Q: What does r2SCAN+rVV10 give for monolayer SnTe in the SnS structure (at +4% biaxial strain, relaxed from a polar start) (remark: not checked against measurements)?
A: The minimum Sn–Te distance for 5-fold coordinated Sn is 2.89 Å and the longest Sn-Te distance for 5-coordinate Sn is 3.65 Å.